First-principles data

Al3GaP3As in Cm by r2SCAN → unit-cell parameter a 12.95 angstrom, cell length b 3.904 angstrom, unit-cell edge length c 6.763 angstrom
Sr3Sn2O7 in Cmcm, Bi substituting for Sr (5-fold site), 1 in 6 by r2SCAN → unit-cell parameter a 20.63 angstrom, cell length b 5.964 angstrom, unit-cell edge length c 5.797 angstrom, average distance from the dopant site to its 5 nearest neighbors 2.336 angstrom, volume change per atom 4.640 %
Ti3La4O12 in R-3, cadmium-for-titanium substitution (site 2 of 2), 1 out of 6 by HSE06 → unit-cell parameter a 5.594 angstrom, unit-cell edge length c 26.31 angstrom, average distance from the dopant site to its 6 nearest neighbors 2.227 angstrom, volume change per atom 2.374 %
Al2Ru3W in P4/mmm by r2SCAN → unit-cell parameter a 3.019 angstrom, unit-cell edge length c 9.098 angstrom, crystal density 10.83 g/cm^3, average nearest-neighbor distance 2.597 angstrom, min. internuclear distance 2.557 angstrom
GaZn2AgSe4 in Pm, germanium-for-gallium substitution, 1 out of 4 by r2SCAN → unit-cell parameter a 6.711 angstrom, cell length b 4.037 angstrom, unit-cell edge length c 7.150 angstrom, average distance from the dopant site to its 4 nearest neighbors 2.575 angstrom, volume change per atom 0.970 %
Ag2TeS2Se in Cmc21, arsenic-for-selenium substitution, 1 out of 4 by r2SCAN → unit-cell parameter a 11.21 angstrom, cell length b 8.622 angstrom, unit-cell edge length c 6.556 angstrom, average distance from the dopant site to its 3 nearest neighbors 2.552 angstrom, volume change per atom -1.822 %
ordered GaSe0.25S0.75 in C2/m, lead-for-gallium substitution (site 4 of 4), 1 out of 24 by r2SCAN+D3(BJ) → unit-cell parameter a 15.88 angstrom, cell length b 3.658 angstrom, unit-cell edge length c 12.68 angstrom, average distance from the dopant site to its 4 nearest neighbors 2.718 angstrom, volume change per atom 1.874 %
Rb2Zn3S4 in Ibam by HSE06 → unit-cell parameter a 5.803 angstrom, cell length b 11.16 angstrom, unit-cell edge length c 13.66 angstrom
V3Ru in Cmcm, Ta substituting for V (site 1 of 2), 16.7% Ta by r2SCAN → unit-cell parameter a 6.061 angstrom, cell length b 8.517 angstrom, unit-cell edge length c 4.268 angstrom, average distance from the dopant site to its 14 nearest neighbors 2.791 angstrom, volume change per atom 4.688 %
ordered Ge0.125Si0.875 in I-42m by r2SCAN → unit-cell parameter a 5.463 angstrom, unit-cell edge length c 10.94 angstrom
CaSbO4 in P-1 by HSE06 → unit-cell parameter a 5.213 angstrom, cell length b 5.559 angstrom, unit-cell edge length c 6.218 angstrom, crystal density 4.406 g/cm^3, average nearest-neighbor distance 1.906 angstrom, min. internuclear distance 1.420 angstrom
CdPb5Se3Te3 in P1 by r2SCAN → unit-cell parameter a 4.430 angstrom, cell length b 7.712 angstrom, unit-cell edge length c 11.74 angstrom